Within r²SCAN, Ba₄Ag₈SnBiAs₆ [I4̄2m] is found to have an alloy formation enthalpy from the P4̄m2 parent compounds Ba₂Ag₄BiAs₃ and Ba₂Ag₄SnAs₃ of 1.943 meV/atom.